Formula, Symmetry, Method, Result
CaAg(SeO₄)₂, C2/m, r²SCAN, maximum sphere-projected spin moment 0.48 μ_B
C₆H₁₂MnN₈O₄, P1̄, HSE06, theoretical E_g^dir 2.20 eV